{"compound": "the reaction SiH2Cl2* → SiH2Cl* + Cl* on Si-terminated C54-TiSi2(111)", "method": "r2SCAN+rVV10//rev-vdW-DF2", "remark": "not checked against measurements", "reaction energy at infinite separation of the adsorbed species [eV]": -0.25}
{"compound": "clean Mo(110) surface", "system": "reaction [C5H7O2]* + Mo(CO)6 → [C5H7O2]Mo(CO)5* + CO at a full inhibitor layer of acetylacetone (enol) (bound by Hacac → C5H7O2* + ½ H2; 3.3 per nm²), less one molecule per cell,, lateral cell area: 1.54 nm²", "method": "optB88-vdW//r2SCAN+rVV10", "remark": "not checked against measurements; other bonds change too", "reaction energy with the products still adsorbed, referenced to the separated reactants [eV]": -1.31, "reaction energy from the separated reactants to the separated products [eV]": -1.37}
{"compound": "clean Ru(0001) surface", "system": "reaction HfCp(NMe2)3 → Hf(C5H5)(NMe2)2* + NMe2* (HfCp(NMe2)3 = (cyclopentadienyl)tris(dimethylamido)hafnium) at a full inhibitor layer of aniline (bound by aniline → C6H6N* + ½ H2; 1.9 per nm²), lateral cell area: 1.57 nm²", "method": "optB88-vdW//r2SCAN+rVV10", "remark": "not checked against measurements", "reaction energy with the products still adsorbed, referenced to the separated reactants [eV]": -0.61}
{"compound": "a-Si3N4 with an areal density of 4.3 per nm² for NH2 and 4.3 per nm² for NH", "system": "reaction MeSH → SMe* + H* (by S-H scission, opening one of the surface's Si-N bonds; MeSH = methanethiol), lateral cell area: 1.16 nm²", "method": "rev-vdW-DF2//r2SCAN+rVV10", "remark": "not checked against measurements; its edge-sharing tetrahedra may be unusually reactive; one patch of a glass that a learned potential made; the slab has a lower form", "reaction energy with the products still adsorbed, referenced to the separated reactants [eV]": -0.47}
{"compound": "Si(001)-(2×1), bare except at the reaction site", "system": "reaction AsH2* → AsH* + H* (decomposition of an adsorbed fragment; the group's H moves to a surface Si atom that is two bonds from its site, and its As atom bonds to a surface Si atom that is two bonds from its site) at the two atoms of one dimer (Si-AsH2 and Si-H), 2.36 nm² slab cell", "method": "rev-vdW-DF2//r2SCAN+rVV10", "remark": "not checked against measurements; a bare dimer is flat rather than buckled in some state; its electronic state is in doubt", "reaction energy [eV]": -0.44}
{"compound": "conversion of Al(N(CH3)2)3* and RhF6* into Al(N(CH3)2)3F* and RhF5* on aluminum/rhodium-terminated RhAl(110)", "method": "r2SCAN+rVV10//rev-vdW-DF2", "remark": "this method puts whole depositions too far uphill", "reaction energy at infinite separation of the adsorbed species [eV]": -4.07}
{"compound": "α-cristobalite SiO2(101) with 4.9 single silanols per nm²", "system": "etch step (*CH2)2(*O)SiF + H(g) → (*CH2)(*O)SiF• + *CH3 (H• breaking the Si-C back bond, from the C side; CH2 in place of two of the site's O neighbours), 1.63 nm² cell", "method": "RPBE//r2SCAN+rVV10", "remark": "not checked against measurements; the product probably lies well above its usual form", "energy of reaction, separated reactants to product [eV]": 0.01}
{"compound": "cyclo[CCHCHCHCH](ads) + O(ads) → cyclo[CCCHCHCH](ads) + OH(ads) on Rh(211)", "method": "optB88-vdW//rev-vdW-DF2", "remark": "not checked against measurements", "reaction energy at infinite separation of the adsorbed species [eV]": 0.14}
{"compound": "the reaction TiNBr3* → TiBr3* + N* on N/Ti-terminated TiN(100)", "method": "RPBE//rev-vdW-DF2", "remark": "this method puts whole depositions too far uphill", "reaction energy at infinite separation of the adsorbed species [eV]": 2.46}
{"compound": "BH2(a) → BH(a) + H(a) on the Ir(111) facet", "method": "RPBE//rev-vdW-DF2", "remark": "not checked against measurements", "reaction energy at infinite separation of the adsorbed species [eV]": -0.50}
{"compound": "bare W(110)", "system": "reaction PhCOOH → C7H5O2* + H* (by O-H scission; PhCOOH = benzoic acid), 1.13 nm² cell", "method": "rev-vdW-DF2//r2SCAN+rVV10", "remark": "not checked against measurements", "ΔE, separated reactants → adsorbed products, annealed surface [eV]": -5.00}
{"compound": "the reaction HCl* + O* → OH* + Cl* on Al-terminated Al3Ta(110)", "method": "rev-vdW-DF2", "remark": "not checked against measurements", "reaction energy at infinite separation of the adsorbed species [eV]": -1.24}
{"compound": "amorphous HfO2 with 6.7 OH/nm²", "system": "reaction O-H* + PH3 → O-PH2* + H2, lateral cell area: 1.19 nm²", "method": "rev-vdW-DF2//r2SCAN+rVV10", "remark": "not checked against measurements; one patch of a glass that a learned potential made", "reaction energy with the products still adsorbed, referenced to the separated reactants [eV]": -0.01, "reaction energy from the separated reactants to the separated products [eV]": 0.06, "product desorption energy [eV]": 0.08}
{"compound": "dissociation of adsorbed CH3NH into adsorbed CH2NH and an adsorbed H atom on Si-terminated PtSi(011) (axes b < a < c)", "method": "rev-vdW-DF2", "remark": "not checked against measurements", "reaction energy at infinite separation of the adsorbed species [eV]": 0.07}
{"compound": "elementary step CHCCH* → CHC* + CH* on NiSi(111) with mixed Ni/Si termination", "method": "rev-vdW-DF2", "remark": "not checked against measurements", "reaction energy at infinite separation of the adsorbed species [eV]": 0.71}
{"compound": "elementary step Mo(NH2)F6* → Mo(NH)F6* + H* on β-Mo2N(001) (Mo/N termination)", "method": "RPBE//rev-vdW-DF2", "remark": "this method puts whole depositions too far uphill", "reaction energy at infinite separation of the adsorbed species [eV]": 0.43}
{"compound": "bare Nb(110)", "system": "etch step HBr(g) → Br (on 4 Nb) + H (on 3 Nb) (HBr breaking its H-Br bond), 1.23 nm² cell", "method": "rev-vdW-DF2//r2SCAN+rVV10", "remark": "not checked against measurements", "energy of reaction, separated reactants to product [eV]": -3.63}
{"compound": "the reaction MoBr4* + Si* → MoBr3* + SiBr* on Si-terminated tetragonal MoSi2(112)", "method": "rev-vdW-DF2", "remark": "this method puts whole depositions too far uphill; the surface itself rearranges", "reaction energy at infinite separation of the adsorbed species [eV]": -1.46}
{"compound": "hydroxylated monoclinic ZrO2 (-111) surface with a bridging OH density of 4.5 nm⁻²", "system": "reaction C4H10O3P* + H2 → BuPO3H2 + H* at a full inhibitor layer of butylphosphonic acid (bound by BuPO3H2 + OH* → PC4H10O3* + H2O; 4.5 per nm²), lateral cell area: 1.33 nm²", "method": "ωB97M-V//r2SCAN+rVV10", "remark": "r2SCAN+rVV10 missed its lab check on layers' densities and losses; other bonds change too; the reference surface relaxed to a lower form", "reaction energy with the products still adsorbed, referenced to the separated reactants [eV]": 2.91, "reaction energy from the separated reactants to the separated products [eV]": 3.53, "product desorption energy [eV]": 0.61}